Calculated properties

r²SCAN run on Hf₀.₅Zr₀.₅O₂:(Sc,F) in the polar Pca2₁ phase, 6.25% cation-site Sc and 3.12% anion-site F, cell and ions relaxed to zero stress, single Hf₁₅Zr₁₅Sc₂O₆₂F₂ SQS cell finished: mean static dielectric constant at fixed strain = 23.0, εa at fixed strain (static, long axis) = 20.1, κ along b (static, fixed strain) = 24.4, ε33^S (static, polar axis c) = 24.4